Compound	Space group	System	Functional	Result
Ca2RhIr3	R-3m	193Ir Mössbauer spectrum	r2SCAN	iridium quadrupole splitting Δ -2.35 mm/s; iridium electric field gradient (V_zz) -14.9 ×10²¹ V/m²; η_Q(Ir) 0.41
orthorhombic Ba-Au-In compound Ba2Au2In	No. 65	Au-197 Moessbauer spectrometry	r2SCAN	gold quadrupole splitting Δ 3.19 mm/s; gold electric field gradient (V_zz) 28.5 ×10²¹ V/m²; η_Q(Au) 0.58
tetragonal Rh-Ir-Al compound RhIr2Al3	No. 123	Ir-193 Moessbauer spectrometry	r2SCAN	iridium quadrupole splitting Δ -0.18 mm/s; iridium electric field gradient (V_zz) -1.19 ×10²¹ V/m²; η_Q(Ir) 0.00
ZrTiAu2Ge4	P4mm	197Au Mössbauer spectrum	r2SCAN	gold quadrupole splitting Δ 0.84 mm/s; gold electric field gradient (V_zz) 7.79 ×10²¹ V/m²; η_Q(Au) 0.26